Computed values

B2 AgCl; DFT-r2SCAN (remark: doubtful: it includes the strain energy of another functional's geometry); energy relative to the rocksalt structure: 120.5 meV/atom
MgZnO2 (magnesium zinc oxide) (space group No. 156), +2% (10-10) biaxial strain; DFT-PBE; energy relative to the unstrained cell: 5.170 meV/atom; mean in-plane stress, positive in tension: 3.494 GPa